Computed values

r2SCAN+rVV10 predicts that a single Co adatom on Al(111) with In in a quarter of its top layer (remark: functionals disagree on its spin; the added element's arrangement is assumed) has a nearest Al neighbor distance in the transition-state geometry of the most favorable hop of 2.31 angstrom, a Δz from the clean surface's topmost atom, at the saddle point of the hop with the lowest activation energy of 0.45 angstrom and an absolute Hirshfeld spin moment of the adatom at the saddle point of the easiest hop of 1.86 Bohr magnetons.